reaction cyclo[C(CH3)(O)CHCHCHCHCH]* → PhMe* + O* on Mo(110); r2SCAN+rVV10//rev-vdW-DF2 (remark: not checked against measurements); reaction energy (each species adsorbed separately) -1.86 eV
beta-Si3N4 (0001) with 6.0 OH and 6.0 NH groups per nm², reaction O-H* + MoF6 → O-MoF5* + HF, A = 1.50 nm² per cell; rev-vdW-DF2//r2SCAN+rVV10 (remark: not checked against measurements; the slab has a lower form); reaction energy (from the separated reactants to the adsorbed products) -0.22 eV; reaction energy (from the separated reactants to the separated products) -0.13 eV; desorption energy of the gaseous product 0.09 eV